At the RPBE//rev-vdW-DF2 level, the CH$_{2}$CH$_{2}$CH$_{2}$CHCH$_{2}$CH$_{2}$CHCH ring adsorbed on Ru(0001) (remark: the same calculation in rev-vdW-DF2 missed its lab check) shows a ΔE$_{form}$ (ref. CH$_{4}$(g) and H$_{2}$(g)) of 8.88 eV.
At the r2SCAN level, fluorine substituting for oxygen in amorphous InGaZnO$_{4}$ generated with a cooling rate of 3 K/ps (O site with d(O–Zn) = 2.02, 2.10 Å and d(O–In) = 2.07, 2.12 Å in the defect-free cell, ε$_{F}$ at CBM, μ = ½E(F$_{2}$) and ½E(O$_{2}$)) (remark: a learned potential made the glass; not checked against measurements; one site in one model; in a larger cell the conduction band may take its electrons; the ion has left its site, so it's more like an interstitial near a neutral vacancy) shows an energy of formation for charge state -1 of 0.64 eV.
According to rev-vdW-DF2, MoCpCl adsorbed on Mo(110) (remark: this method missed its lab check) has a formation energy relative to Mo(s), CH$_{4}$(g), HCl(g) and H$_{2}$(g) of 2.46 eV.